DFT results

[r2SCAN+U] Cs4CeF7 [C2/m]: Cs 5p orbital occupancy per atom = 5.9, occupied Cs 5p band center relative to the valence band maximum = -8.93 eV, Ce 5d orbital occupancy per atom = 1.0, occupied Ce 5d band center relative to the valence band maximum = -5.93 eV, Ce 4f orbital occupancy per atom = 1.2, occupied Ce 4f band center relative to the valence band maximum = -0.47 eV
[r2SCAN] Sc2Ir3Si [R-3m]: Sc 3d orbital occupancy per atom = 1.8, EF-referenced center of mass of the occupied Sc 3d partial DOS = -2.58 eV, Ir 5d orbital occupancy per atom = 8.1, EF-referenced center of mass of the occupied Ir 5d partial DOS = -3.23 eV, Si 3p orbital occupancy per atom = 2.8, EF-referenced center of mass of the occupied Si 3p partial DOS = -4.83 eV